Computed values

crystal & space group & case & method & remark & result & experiment \\
\hline
ZnS2C2Se6F6 & R-3 & at 4 GPa & rev-vdW-DF2 & - & density of states within about 0.4 eV of the Fermi energy 0.161 states/eV per atom & - \\
orthorhombic Fe$_3$Pd$_2$Ni & Imma & biaxial ε$_∥$ = +0.8%, (001) plane & DFT (r2SCAN) & - & volume per atom 13.0 Å³ per atom & - \\
tetragonal La$_2$SnO$_2$ & I4/mmm & - & HISS+SOC & - & volume per atom 23.8 Å³ per atom & - \\
Li2AlBSe4 & I-4 & - & r2SCAN0 & - & calculated electronic band gap 4.37 eV & - \\
monoclinic indium monoselenide & C2/m & biaxial ε$_∥$ = -1.5%, (100) plane & r2SCAN+D3(BJ) & doubtful: it relaxed to a cell whose proportions differ from the given one's by over 8% & electron effective mass 0.25 mₑ & unstrained InSe (phase not stated): electron mass = 0.143 m_e \\
tungsten disulphide & - & sheet, in-plane ε$_{xx}$ = ε$_{yy}$ = +0.5% & DFT (r2SCAN) & - & strain energy 0.804 meV/atom; mean in-plane 2D stress (positive = tensile) 0.945 N/m & - \\
CaPdGa2Ge & I4mm & - & optB88-vdW & - & volume per atom 20.1 Å³ per atom & - \\
tetragonal Fe$_6$CoMn$_2$Ni$_3$ & P4mm & - & DFT (r2SCAN) & - & calculated electronic band gap 0.00 eV & - \\
molybdic oxide-II & P2$_1$/m & +1.5% shear, axes [100] and [010] & DFT (r2SCAN) & - & optical transition energy (median) 5.872 eV & - \\
LaWO4 & Cmmm & - & DFT (PBEsol) & - & heat of formation -2.57 eV/atom & - \\
triclinic Fr$_3$CuAg$_2$Bi$_2$ & P$\bar{1}$ & 67% unlike-species pairs, P$\bar{1}$ ordering & HSE12 & - & calculated electronic band gap 1.63 eV & - \\
monoclinic Re$_2$MoTe$_6$ & C2/m & - & SCAN & doubtful: it includes the strain energy of another functional's geometry & heat of formation 0.03 eV/atom & - \\